{"compound": "SrAl₂ZrO₆", "space_group": "I4̄2m", "system": "at 2.5 GPa", "method": "PBEsol", "electron effective mass m* [m₀]": 1.23}
{"compound": "Sb2Se2Te", "system": "sheet", "method": "GLLB-SC", "electron effective mass m* [m₀]": 0.14}
{"compound": "Sn₄S₂TeSe", "space_group": "Pm", "system": "+1.2% biaxial strain in the (001) plane", "method": "mBJ", "remark": "doubtful: the k-points may have missed a band edge, or a crossing of bands", "electron effective mass m* [m₀]": 0.38}
{"compound": "ordered ZnS₀.₅Se₀.₅", "space_group": "P3m1", "system": "-1.5% biaxial strain in the (0001) plane", "method": "MS2", "electron effective mass m* [m₀]": 0.16}